Compound	Theory	Remark	Formation energy (against CH4(g) and H2(g)) [eV]
CCCCC* on Ru(0001)	r²SCAN+rVV10//rev-vdW-DF2	the same calculation in rev-vdW-DF2 missed its lab check	8.11